{"compound": "bare Mo(110) versus hydroxylated wurtzite ZnO(0001), with 5.6 bridging OH per nm²", "system": "initial uptake of MoF6 with no inhibitor, precursor at 10 Pa", "method": "transition-state theory on r2SCAN+rVV10 (no better than guessing on published processes)", "remark": "this method missed its lab check on sticking probabilities; first steps on ideal surfaces, not a film's selectivity; this approach missed its lab check on selectivity; uptake on Mo(110) may be too high; uptake on ZnO may be too high", "log10 of the uptake rate on Mo(110) over that on ZnO (250 °C)": 0.0, "log10 of the uptake rate on Mo(110) over that on ZnO (400 °C)": 0.0, "log10 of the uptake rate on Mo(110) over that on ZnO (550 °C)": 0.0}